formula; case; method; remark; result
N replacing O near the interface of SiO2 on the polar GaN surfaces; 1.2 Å inside the a-SiO2 layer, measured from interface 2 with the N-face (000-1) of GaN, site bonded to 2 Si atoms; TASK; "one site in one model; includes a wider rearrangement of the stack; not converged with the cell's size; the same calculation in HSE06 missed its lab check"; "Et − Ev (+2/+1), GaN 0.03 eV; Et − Ev (+1/-1), GaN 1.53 eV"
N vacancy plus O close to the interface between Si3N4 and a polar face of GaN; a-Si3N4/GaN(0001) Ga-face, interface 1, 1.5 Å into the a-Si3N4; HISS; "one site in one model; a metastable level in HSE06; the same calculation in HSE06 missed its lab check"; Et − Ev (0/-1), GaN 2.64 eV
interstitial H in the near-interface region of the Al2SiO5/GaN(0001) system; 1.8 Å from interface 1 into the amorphous Al2SiO5 layer, Ga-polar GaN(0001) in contact with a-Al2SiO5, +1 charge state bonded to 1 O, -1 charge state bonded to 1 Si; HISS; "one site in one model; a metastable level in HSE06; includes a wider rearrangement of the stack; the H stays a proton, with its electrons on the stack's own atoms; not converged with the cell's size; the same calculation in HSE06 missed its lab check"; Et − Ev (0/-1), GaN 1.43 eV
O vacancy close to the GaN(0001)/Al2O3 interface; a-Al2O3/GaN(0001) Ga-face, interface 1, 2.7 Å into the a-Al2O3; HISS; "one site in one model; a metastable level in HSE06; a nearby site is lower; a lower state of another sort isn't counted; the carrier is trapped on other atoms nearby; the same calculation in HSE06 missed its lab check"; Et − Ev (+1/0), GaN 3.40 eV
a Ga vacancy near the interface of pseudomorphic Al0.5Ga0.5N on GaN(0001); 4.1 Å into the Al0.5Ga0.5N from interface 1, the Ga face, (0001), of GaN against Al0.5Ga0.5N, at a site bonded to 4 N; r2SCAN meta-GGA; "one site in one model; one charge is only metastable; the defect moves or rebonds away from this site; a broken-symmetry spin state; the same calculation in HSE06 missed its lab check"; Et − Ev (+2/+1), GaN -0.64 eV
N vacancy with added 2 H near the interface of pseudomorphic Al0.25Ga0.75N on GaN(0001); 1.0 Å into the Al0.25Ga0.75N from interface 1, the Ga face, (0001), of GaN against Al0.25Ga0.75N; HISS; "one site in one model; a metastable level in HSE06; the same calculation in HSE06 missed its lab check"; "Et − Ev (+3/+2), GaN 2.75 eV; Et − Ev (+2/+1), GaN 0.01 eV; Et − Ev (+1/0), GaN 3.93 eV; Et − Ev (0/-1), GaN 3.76 eV"